Calculated properties

Task: estimate the PBEsol on HSE06 geometries result for a nearest-neighbor Al_Si–Hf_Si pair in β-trisilicon tetranitride [P6_3/m] (charge 0, spin 1/2, about Cs symmetry, nucleus: N with 3 Si at 1.75 to 1.77 Å, 2.83 Å from the atom with the most spin, mean of 2 alike).
Answer: isotropic ¹⁴N hyperfine coupling a 5.20 MHz, axial ¹⁴N hyperfine coupling b (A∥ = a + 2b) 5.29 MHz, quadrupole coupling eQVzz/h of ¹⁴N -1.19 MHz and net spin on the atom (in its Voronoi cell) 0.101 electrons

Task: estimate the PBEsol on HSE06 geometries result for a nearest-neighbor Hf_Al–Y_Al pair in w-aluminium nitride (charge 0, spin 1/2, about C1 symmetry, nucleus: N with 2 Al at 1.82 to 1.84 Å, 1 Hf at 2.02 Å and 1 Y at 2.19 Å, 2.02 Å from the atom with the most spin).
Answer: isotropic ¹⁴N hyperfine coupling a 1.76 MHz, axial ¹⁴N hyperfine coupling b (A∥ = a + 2b) 1.71 MHz, quadrupole coupling eQVzz/h of ¹⁴N 0.90 MHz and net spin on the atom (in its Voronoi cell) 0.056 electrons

Task: estimate the r²SCAN on HSE06 geometries result for a nearest-neighbor Fe_Ga–In_Ga pair in wurtzite gallium mononitride (charge 0, spin 5/2, about Cs symmetry, nucleus: N with 2 Ga at 1.93 Å, 1 Fe at 1.95 Å and 1 In at 2.10 Å, 1.95 Å from the atom with the most spin) (remark: in a test radical the isotropic part was over 25% off the all-electron value).
Answer: isotropic ¹⁴N hyperfine coupling a 7.19 MHz and axial ¹⁴N hyperfine coupling b (A∥ = a + 2b) 0.92 MHz